At the PBEsol ΔSCF on r2SCAN+rVV10 geometries level, a surface Hf atom (bonded to 3 O and 3 F, and to Cl of the adsorbate; 2.1 Å below the adsorbate-free surface's top heavy atom) beside intact adsorbed TiCl4 on monoclinic HfO$_2$ ($\bar{1}$11) surface after fluorination (18.3 × 10¹⁴ F atoms/cm²) (coverage 0.76 per nm²) (remark: its lab check passed, but had no case like this; the surface is metastable, as it has a lower form; partly dissociated, with a bond stretched by over 18%; a bond of the surface opens; less sure for a transition metal in a compound) shows a Hf 4f7/2 chemical shift referenced to the substrate's own Hf 4f7/2 line of 0.74 eV.